Simulation summary

Ta in place of Hf paired with N in place of O at the 180° domain wall on (010) in polar orthorhombic (Pca21) HfO2, with the tetragonal pattern kept and the polar layers in register, charge 0, defect at (0, 0, 0) and (0.25, -0.25, 0.25) of the non-polar parent's cell, 3-fold O site, one defect per 53 Å² of wall, wall moving with oxygen staying in its cation tetrahedron by r2SCAN on r2SCAN+rVV10 geometries (remark: not checked against measurements) => ΔE‡ of the domain-wall step through the defect, easier direction 0.075 eV, ΔE‡ of the domain-wall step through the defect, harder direction 0.279 eV, maximum cumulative energy rise as the domain wall passes the defect, easier direction 0.384 eV, ΔE_barrier for the DW to pass the defect, overall, harder direction 0.859 eV, domain-wall motion barrier without the defect, for the same wall area 0.282 eV
the reaction Ir(EtCp)(cod)* → Ir(cod)* + (EtCp)* on Ir(111), cod: 1,5-cyclooctadiene by harmonic transition-state theory on optB88-vdW//rev-vdW-DF2 (remark: the same calculation in rev-vdW-DF2 missed its lab check on barriers; the saddle is mainly another motion than the bond's breaking) => log10 of the forward rate constant in s⁻¹ at 200 °C 4.8, log10 of the forward rate constant in s⁻¹ at 300 °C 6.3, log10 of the forward rate constant in s⁻¹ at 400 °C 7.3, log10(k_rev/s⁻¹) at 300 °C, per site at unit coverages -17.3, log10 of the reaction probability per incident gas molecule at 300 °C -0.1